Calculated properties

Task: estimate the r2SCAN meta-GGA result for an extra Ta atom in organosilicate glass (SiCOH) with CH₂ as a quarter of its bridges (averaged over the lowest-energy site in each cell) (remark: not checked against measurements; the glass is a bond-switching model).
Answer: (3+/2+) triple donor level above the valence band 0.17 eV, (2+/+) double donor level above the valence band 0.82 eV and (+/0) donor level above the valence band 2.66 eV

Q: What does DD-r2SCAN give for molybdenum incorporated on the silicon sublattice (MoSi) in 3C-SiC (space group F-43m) (total magnetic moment 1 μB for q = +1 and 2 μB for q = 0)?
A: The (+/0) donor level above the valence band is 1.32 eV and the (+/0) donor level below the conduction band is 1.28 eV.

Task: estimate the r2SCAN meta-GGA result for fluorine incorporated on the oxygen sublattice (FO) in bromellite (BeO) (total magnetic moment 0 μB for q = -1 and 1 μB for q = -2) (remark: one charge is never the lowest (negative U); one charge would lose its carrier to a band; this method missed its lab check).
Answer: (-/2-) double acceptor level above the valence band 8.58 eV and (-/2-) double acceptor level below the conduction band -0.02 eV

Q: What does r2SCAN with HSE06 band edges give for interstitial nickel (Niᵢ) in C-type Sc₂O₃ (remark: a lower state may be missing; less sure for a partly filled d or f shell; a charge may not be stable; the host's gap may be too narrow)?
A: The (3+/2+) triple donor level above the valence band is 0.65 eV and the (3+/2+) triple donor level below the conduction band is 5.05 eV.